{"formula": "C₂CuU", "sg": "P4/nmm", "xc": "GGA-PBEsol", "net magnetic moment μ [μ_B/atom]": 0.18}